Computed values

Formula, Space group, Functional, Result
orthorhombic La₅Ni₂Al₃, "Cmcm, #63", r2SCAN, "Ep,mid/Ep,max of the three principal plasma energies 0.87; flat-surface absorptance averaged over the solar spectrum 40 %; daylight transmittance at a film thickness of 10 nm 21 %; −Re(ε)/Im(ε) at a wavelength of 633 nm 0.09; reflectivity R(λ = 633 nm) 57 %; polarization-dependent reflectance difference (633 nm) 6 points"
Er3Co2Ge4, C2/m, r2SCAN, "Ep,mid/Ep,max of the three principal plasma energies 0.85; flat-surface absorptance averaged over the solar spectrum 48 %; daylight transmittance at a film thickness of 10 nm 29 %; −Re(ε)/Im(ε) at a wavelength of 633 nm 0.00; reflectivity R(λ = 633 nm) 47 %; polarization-dependent reflectance difference (633 nm) 11 points"
tetragonal TiCuGeAs, "P4/nmm, #129", r2SCAN, "Ep,mid/Ep,max of the three principal plasma energies 1; flat-surface absorptance averaged over the solar spectrum 45 %; daylight transmittance at a film thickness of 10 nm 21 %; −Re(ε)/Im(ε) at a wavelength of 633 nm 0.00; reflectivity R(λ = 633 nm) 49 %; polarization-dependent reflectance difference (633 nm) 8 points"
tetragonal V₃P, "P4₂/n, #86", r2SCAN, "Ep,mid/Ep,max of the three principal plasma energies 1; flat-surface absorptance averaged over the solar spectrum 39 %; daylight transmittance at a film thickness of 10 nm 17 %; −Re(ε)/Im(ε) at a wavelength of 633 nm 0.02; reflectivity R(λ = 633 nm) 59 %; polarization-dependent reflectance difference (633 nm) 5 points"
Sc3Ni2Zn9, Immm, r2SCAN, "Ep,mid/Ep,max of the three principal plasma energies 0.87; flat-surface absorptance averaged over the solar spectrum 35 %; daylight transmittance at a film thickness of 10 nm 31 %; −Re(ε)/Im(ε) at a wavelength of 800 nm 0.72; reflectivity R(λ = 800 nm) 70 %; polarization-dependent reflectance difference (800 nm) 15 points"
trigonal ZrTa₂C₃, "P3̄m1, #164", r2SCAN, "Ep,mid/Ep,max of the three principal plasma energies 1; flat-surface absorptance averaged over the solar spectrum 40 %; daylight transmittance at a film thickness of 10 nm 59 %; −Re(ε)/Im(ε) at a wavelength of 633 nm 0.72; reflectivity R(λ = 633 nm) 56 %; polarization-dependent reflectance difference (633 nm) 5 points"
Er2Rh12Ge7, P-6, r2SCAN, "Ep,mid/Ep,max of the three principal plasma energies 0.53; flat-surface absorptance averaged over the solar spectrum 41 %; daylight transmittance at a film thickness of 10 nm 23 %; −Re(ε)/Im(ε) at a wavelength of 633 nm 0.16; reflectivity R(λ = 633 nm) 59 %; polarization-dependent reflectance difference (633 nm) 3 points"
monoclinic MgP₂, "C2/m, #12", r²SCAN+rVV10, "Ep,mid/Ep,max of the three principal plasma energies 0.56; flat-surface absorptance averaged over the solar spectrum 58 %; daylight transmittance at a film thickness of 200 nm 2 %; −Re(ε)/Im(ε) at a wavelength of 555 nm 0.00; reflectivity R(λ = 555 nm) 30 %; polarization-dependent reflectance difference (555 nm) 13 points"